Calculated properties

HSE06 predicts that $\mathrm{Ge_{Al}}$ in AlFeO$_{6}$Sr$_{2}$ (space group P4/mmm) (1 in 4) (remark: doubtful) has a DOS within ~0.4 eV of E$_{F}$ of 0.084 states/eV per atom, a DOS spin polarization near E$_{F}$ of -25.65 % and a net magnetic moment of the simulation cell (spin only) of 15.09 μ_B.